1. isolated Be⁰–Na⁰ atom pair, pair energy minus the sum of the isolated-atom energies, lowest state found: scalar-relativistic Hartree-Fock (remark: not checked against measurements) interaction energy at a separation of 0.25 Å 708.8 eV, interaction energy at a separation of 0.3 Å 498.7 eV, interaction energy at a separation of 0.35 Å 374.1 eV, interaction energy at a separation of 0.4 Å 284.7 eV, interaction energy at a separation of 0.45 Å 214.2 eV, interaction energy at a separation of 0.5 Å 161.2 eV